First-principles data

Formula, System, Method, Remark, Luminescence band width at room temperature for capture of a hole by the defect with charge +3 [eV]
polar orthorhombic ZrO2, titanium in an interstitial position, DD-RSH-CAM, a lower state may be missing; this method missed its lab check on levels, 0.78